{"formula": "CrMnAs2", "sg": "Pmn21", "xc": "GGA-PBEsol", "density of states N(E) averaged over approximately EF ± 0.2 eV [states/eV per atom]": 0.511, "spin polarization near the Fermi level [%]": -28.91, "isotropic shear modulus μ (Hill approximation) [GPa]": 97.01, "Young's modulus (Voigt–Reuss–Hill average) [GPa]": 240.7, "maximum spin magnetic moment on a single atom [μB]": 2.092, "polycrystalline Poisson's ratio ν (Hill average)": 0.241}
{"formula": "NbV2Si", "sg": "Ama2", "case": "(100) plane strained biaxially by -0.5%", "xc": "GGA-PBEsol", "density of states N(E) averaged over approximately EF ± 0.2 eV [states/eV per atom]": 1.291, "E(ε) − E(0) [meV per atom]": 0.486, "average in-plane normal stress (+ tensile, − compressive) [GPa]": -1.930}
{"formula": "anti-Ruddlesden–Popper Ca4As2O", "case": "(100) plane strained biaxially by -1.5%", "xc": "DD-r2SCANH", "calculated energy gap [eV]": 2.11}
{"formula": "AuC2N3", "sg": "Cmcm", "xc": "LDA", "me* [m_0]": 0.20}